Computed values

* film of amorphous Sr0.8Si0.2O1.2 on silicon: r2SCAN with hybrid band edges (remark: a learned potential made the glass; this method failed its lab check) conduction band offset (insulator relative to the semiconductor) 1.552 eV
* rhombohedral ZnSe (zinc monoselenide) (R3m): r2SCAN per-axis rms displacement of Zn atoms from equilibrium at 298 K 0.113 Å, per-axis rms displacement of Se atoms from equilibrium at 298 K 0.098 Å
* ZrNiIr2 (P4/mmm): r2SCAN Vzz at the Ir nucleus 13.0 ×10²¹ V/m², Ir-site field-gradient asymmetry parameter 0.30, magnitude of CQ(Ir) 257 MHz, maximum iridium nuclear quadrupole resonance (NQR) frequency 131 MHz
* In3AlP4 (P-43m), In vacancy: HSE06 transition level (2−/+) above Ev 1.26 eV, transition level (2−/+) below Ec 0.75 eV, triple acceptor level (3−/2−) above Ev 1.28 eV, triple acceptor level (3−/2−) below Ec 0.73 eV
* hexagonal Y-Ir-Al compound YIr3Al2 (P6/mmm), recoil-free γ-ray resonance absorption by iridium-193: r2SCAN electric quadrupole splitting at the iridium nucleus 4.00 mm/s, Vzz at the Ir nucleus 23.6 ×10²¹ V/m², Ir-site field-gradient asymmetry parameter 0.78
* rhombohedral K3 Np1 Sb3 Se8 (R-3m): r2SCAN+rVV10 Vzz at the K nucleus -1.45 ×10²¹ V/m², K-site field-gradient asymmetry parameter 0.35, magnitude of CQ(K) 2.11 MHz, maximum potassium nuclear quadrupole resonance (NQR) frequency 1.08 MHz, Vzz at the Sb nucleus 2.61 ×10²¹ V/m², Sb-site field-gradient asymmetry parameter 0.99
* orthorhombic Sc-Rh-Ir-Ga compound ScRhIrGa (Pmmm): r2SCAN Vzz at the Ir nucleus 16.2 ×10²¹ V/m², Ir-site field-gradient asymmetry parameter 0.79, magnitude of CQ(Ir) 319 MHz, maximum iridium nuclear quadrupole resonance (NQR) frequency 175 MHz
* rhombohedral V3PtC (vanadium platinum carbide) (R-3m): r2SCAN formation energy from the elements -0.6 eV atom⁻¹
* MnPd4Au (C2/m): r2SCAN magnitude of CQ(Au) 110 MHz, maximum gold nuclear quadrupole resonance (NQR) frequency 56.4 MHz
* tetragonal Cr-Mn compound Cr3Mn (P4/mmm): r2SCAN with spin–orbit coupling orbital moment μL of Mn for spins parallel to the c axis 0.007 μ_B, local orbital moment on Mn for spin quantisation along the a axis 0.007 μ_B
* Ni5Sb (Cmmm): r2SCAN with spin–orbit coupling theoretical maximum energy product 15 kJ/m³
* wurtzite ZnO (P63mc), Cl on O's site, in the growth that favours it most: r2SCAN with HSE06 band edges (remark: further charges may be stable) defect formation energy at the valence band maximum (q = 0) 0.73 eV
* cubic Sr6TaO8 (strontium tantalum oxide) (Fm-3m): r2SCAN 5d orbital population per Ta atom (occupied states) 2.4, Ta 5d-band center vs. VBM (occupied states) -7.06 eV, 2p orbital population per O atom (occupied states) 5.2, O 2p-band center vs. VBM (occupied states) -5.48 eV
* orthorhombic Y-Au-In compound Y11Au4In9 (Cmmm): r2SCAN Vzz at the Au nucleus 11.4 ×10²¹ V/m², Au-site field-gradient asymmetry parameter 0.45, magnitude of CQ(Au) 151 MHz, maximum gold nuclear quadrupole resonance (NQR) frequency 78.2 MHz
* P-62m TaN(11-20) on Fm-3m Co2MnSn(100): r2SCAN+rVV10 ΔΦ (film relative to the substrate) 0.83 eV
* rhombohedral O24 P6 Ti3 W1 (R3), substitutional aluminum on the titanium site (AlTi), Wyckoff site 3a, (x, y, z) = (0, 0, 0), atomic chemical potentials minimizing the defect formation energy: r2SCAN with HSE06 band edges (remark: further charges may be stable) midgap formation energy 0.83 eV
* orthorhombic Ba-Sr-Sn compound Ba3SrSn2 (Ibam): r2SCAN with spin–orbit coupling (remark: The undoped crystal's own electrons and holes change the coefficient by 10 μV/K or more up to 10¹⁸ per cm³ at 300 K, up to 10¹⁹ at 600 K and up to 10²⁰ at 900 K, and the second set's often at heavier doping and lower temperature too. Those values hang on the gap, and on giving electrons and holes the same relaxation time. r2SCAN usually makes a gap too narrow) Seebeck coefficient at zero doping and 600 K with 1/τ(E) ∝ DOS(E) -42 uV/K, Seebeck coefficient at zero doping and 900 K with 1/τ(E) ∝ DOS(E) 3 uV/K
* rhombohedral Ba2 C6 Ca1 N6 O6 (R-3), free holes: HSE06 with spin–orbit coupling (remark: The holes are so heavy that they may hop rather than move in bands, which the calculation assumes) Seebeck coefficient S at room temperature and doping concentration 1e+18 cm⁻³ 761 uV/K, Seebeck coefficient S at room temperature and doping concentration 1e+19 cm⁻³ 562 uV/K, Seebeck coefficient S at room temperature and doping concentration 1e+20 cm⁻³ 364 uV/K, Seebeck coefficient S at room temperature and doping concentration 1e+21 cm⁻³ 163 uV/K
* amorphous Mg53Mo26Ni21: r2SCAN (remark: a learned potential made the glass) elastic modulus 60.796 GPa
* cubic Gd16Ir4In4O (gadolinium iridium indium oxide) (F-43m): r2SCAN Vzz at the Ir nucleus 27.4 ×10²¹ V/m², Ir-site field-gradient asymmetry parameter 0.02, magnitude of CQ(Ir) 540 MHz, maximum iridium nuclear quadrupole resonance (NQR) frequency 270 MHz
* trigonal S4 Se1 Zn5 (P3m1), n-type conduction: HSE06 with spin–orbit coupling Seebeck coefficient S at T = 600 K and doping concentration 1e+18 cm⁻³ -368 uV/K, Seebeck coefficient S at T = 600 K and doping concentration 1e+19 cm⁻³ -180 uV/K, Seebeck coefficient S at T = 600 K and doping concentration 1e+20 cm⁻³ -60 uV/K
* bcc elemental rubidium: LAK shear modulus of a randomly oriented polycrystal 0.984 GPa, Young's modulus (isotropic average) 2.66 GPa, orientation-averaged Poisson's ratio 0.352, stiffness matrix element C11 3.5 GPa, stiffness matrix element C12 2.7 GPa, stiffness matrix element C13 2.7 GPa [experimental value: shear modulus = 0.912 GPa (bcc (A2)), Young's modulus = 2.34 GPa, Poisson's ratio = 0.292 (bcc), C11 = 2.96 GPa (single crystal, 298 K), C12 = 2.5 GPa (cubic, single crystal, 170 K)]
* Ba2Mg(BO3)2 (R-3m), Mg on Ba's site, in the growth that favours it most: r2SCAN with HSE06 band edges midgap formation energy 1.95 eV
* orthorhombic Cs2AuTaS4 (cesium gold tantalum sulfide) (Fddd): r2SCAN+rVV10 magnitude of CQ(Au) 183 MHz, maximum gold nuclear quadrupole resonance (NQR) frequency 91.8 MHz, Ta-site field-gradient asymmetry parameter 0.08